Simulation summary

Q: What does DFT-PBEsol give for a neutral Pd vacancy defect (VPd) (site 2 of 5) in MnPd12Au3 (P4/mmm, no. 123) (32-atom cell, from the pure elements)?
A: The defect formation energy is 1.20 eV.

Q: What does DFT-PBEsol give for a neutral Ti vacancy defect (VTi) (site 2 of 2) in TiWN2 (P3m1, no. 156) (32-atom cell, from the pure elements)?
A: The defect formation energy is 3.35 eV.

Task: estimate the HSE06+D3(BJ) result for a neutral S vacancy defect (VS) (site 6 of 10) in ordered W0.8Mo0.2S2 (R3m, no. 160) (45-atom cell, from the pure elements) (remark: doubtful: it includes the strain energy of another functional's geometry).
Answer: defect formation energy 3.78 eV

Task: estimate the MACE-MPA-0 (machine-learned potential) result for a neutral K vacancy defect (VK) (site 1 of 2) in K2YSbS4 (P2/m, no. 10) (32-atom cell, from the pure elements).
Answer: defect formation energy 2.20 eV